Calculated properties

With BEEF-vdW on rescaled rev-vdW-DF2 geometries, we obtain for N-terminated ε-TaN(10-11) with In in place of one N atom in the top plane (relaxed In position: off-site) (remark: the same calculation in rev-vdW-DF2 missed its lab check on pure metals; metastable, as the impurity lies lower away from the site; reference state: metastable, as a structure with a displaced host atom lies over 1 eV lower) a segregation energy (from the like site 4.8 Å deep, negative if this site is favored) of -8.99 eV.
Calculations on 2H-WS2 (P63/mmc) with F on 6.25% of the S sites (2.3×10²¹ cm⁻³) (bulk layered crystal, periodic array of neutral dopants, at the undoped r2SCAN+rVV10 lattice, site symmetry m) with r2SCAN+rVV10 (remark: not checked against measurements; another form is close in energy, and other methods may prefer it) yield a mean nearest-neighbor distance of F of 2.348 Å, a shortest nearest-neighbor distance of F of 2.164 Å, a longest nearest-neighbor distance of F of 2.716 Å, a displacement of F from the lattice site of 0.39 Å, a magnetic moment per dopant of 1 μB and a mean nearest-neighbor distance of the replaced atom in the undoped host of 2.409 Å.
With PBEsol (partly with r2SCAN force constants) + T-matrix, we obtain for a Zr-for-Al substitution in AlAs (aluminium arsenide) (q = +1) (remark: not checked against measurements; the defect's scattering is probably a little low; a charged defect's resonance can depend on the cell's size) a lowest resonant phonon-scattering frequency (sharp or broad, from the scattering phase shifts) of 1.8 THz.
Calculations on Ni diffusion by exchange with a vacancy in AlOs (Pm-3m) (replacing osmium, with an osmium-site vacancy as its partner) with RPBE on r2SCAN geometries (remark: not checked against measurements; an upper bound; activation energies built on it missed their lab check) yield a migration barrier (in all three dimensions) of 2.87 eV and a top of the highest hop in which the guest moves (above the lowest guest-vacancy pair) of 2.09 eV.